Computed values

## Al3Ta (space group I4/mmm), migration of a lattice Al atom into a neighboring V_Al site, D0_22 phase, 2.86 Å hop of Al from Wyckoff position 2b to Wyckoff position 4d, jump vector (0, -0.5, 0.25) in fractional coordinates
DFT (r2SCAN) results
remark: not checked against measurements
migration barrier: 0.85 eV
energy barrier for the reverse jump: 1.38 eV

## an isolated pair of neutral K and Ca atoms, lowest electronic state found, relative to the separate atoms
scalar-relativistic Hartree-Fock results
remark: not checked against measurements
pair potential V(r) at r = 0.2 Å: 7451.6 eV
pair potential V(r) at r = 0.25 Å: 4814.3 eV
pair potential V(r) at r = 0.3 Å: 3201.8 eV
pair potential V(r) at r = 0.35 Å: 2196.8 eV
pair potential V(r) at r = 0.4 Å: 1567.2 eV
pair potential V(r) at r = 0.45 Å: 1155.6 eV

## gas-phase bond fission of InFBr2 yielding InFBr + Br
ωB97M-V//ωB97X-D3(BJ) results
remark: not checked against measurements
energy required to break the bond at T = 0 K: 3.08 eV

## fully strained (unrelaxed in-plane) epitaxial W layer on Ti(0001)
rev-vdW-DF2 results
remark: the same calculation in r2SCAN+rVV10 missed its lab check on wetting; the slab's magnetism may be an artefact
ΔEf (ML 1) per atom vs. unstrained bulk metal, negative for wetting: 0.64 eV
differential formation energy per atom of monolayer 2 (reference: unstrained bulk metal): 0.31 eV
differential formation energy per atom of monolayer 3 (reference: unstrained bulk metal): 0.37 eV
Δγ for the first monolayer, bulk-metal reference: 1.40 J/m2
binding energy per atom of the first monolayer relative to free atoms (positive = bound): 8.09 eV
energy per atom to bury the first monolayer beneath the top substrate layer: -0.44 eV

## clean cobalt (0001) versus OH-terminated amorphous SiO2 (4.1 OH/nm²), initial uptake of tricarbonyl(trimethylenemethane)ruthenium with no inhibitor, partial pressure of the precursor: 10 Pa
transition-state theory on rev-vdW-DF2//r2SCAN+rVV10 (no better than guessing on published processes) results
remark: this method missed its lab check on sticking probabilities; first steps on ideal surfaces, not a film's selectivity; one patch of a glass that a learned potential made; the reference surface relaxed to a lower form; the slab has a lower form; this approach missed its lab check on selectivity; uptake on Co(0001) may be too high
log10 of the ratio of the uptake rate on Co(0001) to that on SiO2 at 150 °C: 8.7

## clean (111) surface of bixbyite In2O3, ligand transfer O* + SOCl2 → O-SOCl* + Cl*, which hands Cl to a top In atom (originally bonded to 5 O), lateral cell area of 1.78 nm²
rev-vdW-DF2//r2SCAN+rVV10 results
remark: not checked against measurements; the barrier may be largely the molecule's release from another site; the ligand ends on another atom
intrinsic activation energy (relative to the adsorbed reactant): 0.60 eV
apparent activation barrier relative to the separated reactants: -0.26 eV
reverse reaction barrier: 1.88 eV

## In-Ga-Zn oxide (amorphous, 2:1:2 metal atomic ratio), In atom (neighbours O at 2.10, 2.10, 2.19, 2.20, 2.23 and 2.31 Å; nearest metal Ga at 3.04 Å; 4.02 Å from the defect) at an O vacancy (charge +1; the missing O was bonded to 2 Ga and 1 Zn; nearest metals Ga at 1.6 Å, Ga at 1.9 Å, Zn at 2.1 Å, Zn at 3.0 Å and In at 3.2 Å)
LAK on r2SCAN geometries results
remark: a learned potential made the glass; this form is never the stable one in HSE06
spin-up minus spin-down s-electron count in the atomic PAW sphere: 0.001 electrons
p-orbital spin population in the atom's PAW sphere: 0.000 electrons
d-orbital spin population in the atom's PAW sphere: 0.000 electrons

## clean (110) facet of W, MoF6 adsorbed on a full inhibitor layer of acetylacetone (enol) (bound by Hacac → C5H7O2* + ½ H2; 2.7 per nm²), less one molecule per cell,, 1.48 nm² periodic slab, gas held at 10 Pa
transition-state theory on r2SCAN+rVV10 results
remark: not checked against measurements; with estimated vibrations
log10(θ) at adsorption-desorption equilibrium for the intact molecule, 400 °C, reactions ignored: 0.0

## amorphous InGaZnO4, H atom (neighbours Ga at 1.60 Å (which has 3 O), Zn at 2.18 Å (4 O), In at 2.29 Å (5 O); nearest O at 2.44 and 2.63 Å) at an O vacancy holding one H (charge +1; as H on metal; the missing O was bonded to 1 In, 2 Ga and 1 Zn; nearest metals Ga at 1.8 Å, Zn at 2.1 Å, In at 2.3 Å, Ga at 2.3 Å and Ga at 3.4 Å)
LAK on r2SCAN geometries results
remark: such values missed their lab check, which had only other elements; a learned potential made the glass
²H quadrupolar coupling constant (C_Q): 0.073 MHz
EFG asymmetry parameter η: 0.25

## uncovered (111) face of rhodium, O atom (in C6H5CoO; bonded to C, and to Rh of the surface) of the adsorbed product of the step CoCp(CO)2 → Co(C5H5)(CO)* + CO*, 1.01 nm⁻² coverage
r2SCAN on r2SCAN+rVV10 geometries results
remark: the product may have lower forms
initial-state Bader charge of O (no core hole): -1.12 e
final-state Bader charge of O, including the core-hole charge: -0.75 e
adsorbate's uptake of Bader electrons in response to core ionisation (overstates the charge transfer): 0.85

## a-SiO2 (4.1 OH/nm²), C atom (in a molecule with no bond to the surface; bonded to H and 2 C; one of 4 alike) of intact adsorbed benzotriazole, 0.69 nm⁻² coverage
r2SCAN ΔSCF on r2SCAN+rVV10 geometries results
remark: its lab check passed, but had no case like this; one small patch, and a learned potential made the glass; the surface is metastable, as it has a lower form
C 1s XPS peak position on a binding-energy scale zeroed at the adsorbate-free surface's vacuum level and calibrated with one measured line: 290.05 eV

## the gas-phase reaction MoF6 → MoF5 + F
a collision-limit estimate on PBE0-D3(BJ) results
remark: not checked against measurements
log₁₀ of the upper-bound high-pressure-limit rate coefficient in s⁻¹ at 200 °C: -19.9
log₁₀ of the upper-bound high-pressure-limit rate coefficient in s⁻¹ at 300 °C: -13.2
log₁₀ of the upper-bound high-pressure-limit rate coefficient in s⁻¹ at 400 °C: -8.5

## Ga2O3 in the amorphous state, Ga atom (neighbours O at 1.82, 1.85, 1.86 and 1.91 Å; nearest metal Ga at 3.01 Å; 4.0 Å from the defect) at an O vacancy holding one H (charge 0; as H on metal; the missing O was bonded to 3 Ga; nearest metals Ga at 1.8 Å, Ga at 2.0 Å, Ga at 2.6 Å, Ga at 2.7 Å and Ga at 3.0 Å)
DFT (r2SCAN) results
remark: not checked against measurements; a learned potential made the glass; it may ionize in a larger cell; this method's Ga and In couplings were 30 to 70% too small in two measured radicals; the isotropic part lacks core polarization; this form is never the stable one in HSE06
isotropic ⁶⁹Ga hyperfine interaction A_iso: 134 MHz
smallest-magnitude ⁶⁹Ga A-tensor principal value: 132 MHz
⁶⁹Ga HFC tensor principal value of intermediate magnitude: 133 MHz
⁶⁹Ga HFC tensor principal value of greatest magnitude: 136 MHz

## 0.5 ML O(3-fold hollow)/Mo(110)-(2×1), surface Mo atom (bonded to O and 10 Mo, and to C of the adsorbate; 1.1 Å below the adsorbate-free surface's top heavy atom) beside intact adsorbed MeCHO, 0.89 nm⁻² coverage
RPBE ΔSCF on r2SCAN+rVV10 geometries results
binding energy Eb of the molybdenum 3d5/2 level with respect to the Fermi energy after calibration to one experimental line: 228.11 eV
Mo 3d5/2 binding energy shift relative to the substrate peak: 0.21 eV

## CBrI2 + F⁺ + 2e⁻ channel in the electron ionization of gas-phase CFBrI2
B2GP-PLYP-D3(BJ)//ωB97X-D3(BJ) results
remark: this method's mean absolute error is over its lab check's limit
0 K thermochemical threshold energy: 21.56 eV

## Ru(0001) with one in four surface atoms substituted by Ta
RPBE results
remark: the added element's arrangement is assumed
E_vac − EF: 4.75 eV